1. orthorhombic CdGeAsP [#24], conduction electrons: HSE06 with spin–orbit coupling S (600 K, doping 1e+18 cm⁻³) -263 μV/K, S (600 K, doping 1e+19 cm⁻³) -107 μV/K
2. trigonal CaSr2Te3 [#164], conduction electrons: r²SCAN with spin–orbit coupling S (600 K, doping 1e+18 cm⁻³) -574 μV/K, S (600 K, doping 1e+19 cm⁻³) -377 μV/K, S (600 K, doping 1e+20 cm⁻³) -189 μV/K, S (600 K, doping 1e+21 cm⁻³) -57 μV/K
3. monoclinic Cd2SO6H2 [#15], positive charge carriers (holes): r²SCAN with spin–orbit coupling S (600 K, doping 1e+18 cm⁻³) 725 μV/K, S (600 K, doping 1e+19 cm⁻³) 527 μV/K, S (600 K, doping 1e+20 cm⁻³) 331 μV/K, S (600 K, doping 1e+21 cm⁻³) 151 μV/K
4. spinel Y2MgS4 [Fd-3m], holes: HSE06 with spin–orbit coupling S (600 K, doping 1e+18 cm⁻³) 696 μV/K, S (600 K, doping 1e+19 cm⁻³) 498 μV/K, S (600 K, doping 1e+20 cm⁻³) 305 μV/K, S (600 K, doping 1e+21 cm⁻³) 140 μV/K